{"formula": "Er₄Sb₃Te", "sg": "Pmmm", "xc": "r2SCAN+D4", "width of the transparency window above the lowest plasmon [eV]": 0.00, "spectral bandwidth of optical hyperbolicity [eV]": 0.00, "C*": 4, "CIELAB L*": 67, "a*": -3, "yellowness (b*)": -2}
{"formula": "MgCdS₂", "sg": "P4̄m2", "xc": "Boltzmann equation in r2SCAN", "fractional contribution of intermode tunnelling to κph at T = 300 K from the phonon Boltzmann equation in r2SCAN [%]": 0.83, "lattice thermal conductivity anisotropy ratio κ_max/κ_min at 300 K (BTE, r2SCAN)": 1.35, "lattice thermal conductivity along the least conductive direction at 300 K (BTE, r2SCAN) [W/m-K]": 9.69, "average phonon linewidth-to-frequency ratio at 300 K from the Boltzmann transport equation with r2SCAN [%]": 1.35, "average κL (r2SCAN, 300 K) [W/m-K]": 11.9}
{"formula": "chalcopyrite AgAlTe₂", "xc": "PBEsol, with HSE06's band energies", "hole momentum relaxation time [fs]": 55, "μp ∥ c (uniaxial crystal) [cm²/Vs]": 250, "hole mobility μh along the most favorable axis, calculated with full matrix elements [cm²/Vs]": 250, "magnitude of the thermoelectric power α for hole doping of 10¹⁸ cm⁻³ within that model [uV/K]": 380, "HSE06 valence-band density-of-states mass [m0]": 0.54, "electron mobility perpendicular to the c axis in a tetragonal, trigonal or hexagonal crystal [cm²/Vs]": 1200}
{"formula": "ZnCr₅Se₈", "sg": "C2/m", "xc": "DFT-r2SCAN", "magnetic moment [μB per atom]": 1.14}